DFT results

Task: estimate the r2SCAN+rVV10 result for AlBN2 in Pm, No. 6 (+3.6% biaxial strain in (100), no Poisson relaxation).
Answer: mean distance to the nearest neighbour 1.561 Å, shortest distance from B to its first shell of neighbours 1.383 Å and longest distance from B to its first shell of neighbours 1.383 Å